Calculated properties

Q: What does TASK give for Sn on Ga's site with added H near the interface of amorphous SiO2 on β-Ga2O3(-201) (β-Ga$_{2}$O$_{3}$, d = 2.6 Å from interface 1) (remark: one site in one model; a metastable level in HSE06; includes a wider rearrangement of the stack; its depth differs with its charge; the same calculation in HSE06 missed its lab check)?
A: The (+1/0) trap energy level above the β-Ga$_{2}$O$_{3}$ valence band (E$_{T}$ − E$_{V}$) is 3.07 eV.